When W₂Mn₃Au (space group P6₃/mmc) is calculated with PBEsol, the formation energy from the elements is 0.16 eV atom⁻¹.
We ran PBEsol on MnFe8Pt3 (space group P2/m) (remark: not the ground state) and found that its formation energy from the elements is -0.01 eV atom⁻¹.